[r2SCAN+rVV10] LaAuO in P4/nmm, #129: magnetic moment per atom = 0.0 μB/atom
[r2SCAN+U] Cs2Mn2O3(SeO3)2 in R3m, #160: magnetic moment per atom = 0.0 μB/atom
[GGA-PBE] Li2CeSi2 in I4/mmm, #139: magnetic moment per atom = 0.0 μB/atom
[r2SCAN+rVV10] PbPtTe in Pca21, #29: magnetic moment per atom = 0.0 μB/atom
[r2SCAN meta-GGA] LaNb3O6 in R-3, #148: magnetic moment per atom = 0.0 μB/atom
[r2SCAN+rVV10] Eu3SBr4 in Amm2, #38: magnetic moment per atom = 2.6 μB/atom
[r2SCAN+rVV10] CsMnWCl7 in P42/mmc: magnetic moment per atom = 0.0 μB/atom
[r2SCAN meta-GGA] Fe5Co3 in Im-3m, #229: magnetic moment per atom = 2.4 μB/atom
[GGA-PBE] mercuric telluride in F-43m, #216: magnetic moment per atom = 0.0 μB/atom
[r2SCAN meta-GGA] β-ferric phosphate: magnetic moment per atom = 0.0 μB/atom
[r2SCAN+rVV10] Cu3In3SiSe8 in P-4: magnetic moment per atom = 0.0 μB/atom
[r2SCAN meta-GGA] MgH(BH4) in P61, #169: magnetic moment per atom = 0.0 μB/atom
[r2SCAN meta-GGA] CaMgCu2As2 in P-3m1: magnetic moment per atom = 0.0 μB/atom
[r2SCAN meta-GGA] YMgNi2Ga2 in P6/mmm, #191: magnetic moment per atom = 0.0 μB/atom
[GGA-PBE] Cs6Pd2Pt in Cmcm, #63: magnetic moment per atom = 0.0 μB/atom
[r2SCAN+rVV10] CsBiF6 in Fm-3m: magnetic moment per atom = 0.0 μB/atom